r²SCAN gives ordered Ta0.5Nb0.5GeSi [C2/m, #12] an avg. NN distance at the Nb site (10 neighbors) of 2.755 Å. r²SCAN predicts that HfTaNbSi6 [P2, #3] has an avg. NN distance at the Nb site (10 neighbors) of 2.724 Å.